{"formula": "Ga4Al3P7", "sg": "Imm2, orthorhombic", "case": "Sn_Ga (site 1 of 2), 1/8 substitution", "xc": "DFT-r2SCAN", "a-axis lattice constant [Å]": 3.885, "lattice parameter b [Å]": 27.16, "lattice parameter c [Å]": 5.506, "doped-site bond distance d_avg, averaged over the 4 nearest neighbours [Å]": 2.551, "per-atom volume change ΔV/V_0 [%]": 1.761}
{"formula": "K4Cu2AsSb", "sg": "Amm2, orthorhombic", "xc": "DFT-r2SCAN", "a-axis lattice constant [Å]": 6.139, "lattice parameter b [Å]": 10.31, "lattice parameter c [Å]": 7.639}
{"formula": "Ba2Pd3Ga4Sn", "sg": "C222, orthorhombic", "case": "Al_Ga (site 1 of 3), 1/12 substitution", "xc": "DFT-r2SCAN", "a-axis lattice constant [Å]": 6.351, "lattice parameter b [Å]": 6.389, "lattice parameter c [Å]": 10.97, "doped-site bond distance d_avg, averaged over the 4 nearest neighbours [Å]": 2.566, "per-atom volume change ΔV/V_0 [%]": -0.033}
{"formula": "stannite Cu2HgSiTe4", "sg": "I-42m, tetragonal", "case": "Zn_Cu, 1/8 substitution", "xc": "DFT-r2SCAN", "a-axis lattice constant [Å]": 6.232, "lattice parameter c [Å]": 11.72, "doped-site bond distance d_avg, averaged over the 4 nearest neighbours [Å]": 2.666, "per-atom volume change ΔV/V_0 [%]": 1.601}
{"formula": "Sc8Ta", "sg": "I4/mmm, tetragonal", "xc": "DFT-r2SCAN", "a-axis lattice constant [Å]": 9.683, "lattice parameter c [Å]": 4.571}
{"formula": "NiB", "sg": "Cmcm", "case": "Li substituting for Ni, 1 in 12", "xc": "DFT-r2SCAN", "a-axis lattice constant [Å]": 2.906, "lattice parameter b [Å]": 7.356, "lattice parameter c [Å]": 2.966, "doped-site bond distance d_avg, averaged over the 7 nearest neighbours [Å]": 2.200, "per-atom volume change ΔV/V_0 [%]": 0.360}
{"formula": "SrIrZn2", "sg": "R3m, rhombohedral", "case": "Ba_Sr, 1/8 substitution", "xc": "DFT-r2SCAN", "a-axis lattice constant [Å]": 4.364, "lattice parameter c [Å]": 16.21, "doped-site bond distance d_avg, averaged over the 11 nearest neighbours [Å]": 3.428, "per-atom volume change ΔV/V_0 [%]": 0.903}
{"formula": "Sr2Ta2O7", "sg": "Cmcm", "case": "H substituting for O (site 4 of 5), 1 in 28", "xc": "DFT-r2SCAN", "a-axis lattice constant [Å]": 3.974, "lattice parameter b [Å]": 27.21, "lattice parameter c [Å]": 5.684, "doped-site bond distance d_avg, averaged over the 2 nearest neighbours [Å]": 2.143, "per-atom volume change ΔV/V_0 [%]": -0.281}
{"formula": "Ta3In", "sg": "Pm-3n", "case": "Ag substituting for In, 1 in 8", "xc": "DFT-r2SCAN", "a-axis lattice constant [Å]": 5.287, "doped-site bond distance d_avg, averaged over the 12 nearest neighbours [Å]": 2.952, "per-atom volume change ΔV/V_0 [%]": -0.619}
{"formula": "TaSi2", "sg": "P3212", "case": "Mo substituting for Ta, 1 in 9", "xc": "DFT-r2SCAN", "a-axis lattice constant [Å]": 4.760, "lattice parameter c [Å]": 6.548, "doped-site bond distance d_avg, averaged over the 10 nearest neighbours [Å]": 2.670, "per-atom volume change ΔV/V_0 [%]": -0.826}
{"formula": "wurtzite-derived Zn2PN3", "case": "Se_N (next to 1 P), 1/18 substitution", "xc": "DFT-HSE06", "a-axis lattice constant [Å]": 9.516, "lattice parameter b [Å]": 5.521, "lattice parameter c [Å]": 5.012, "average distance from the impurity site to its closest neighbour [Å]": 2.320, "per-atom volume change ΔV/V_0 [%]": 4.702}
{"formula": "Au4Cu3In", "sg": "C2/m, monoclinic", "xc": "DFT-r2SCAN", "a-axis lattice constant [Å]": 5.950, "lattice parameter b [Å]": 5.950, "lattice parameter c [Å]": 7.702}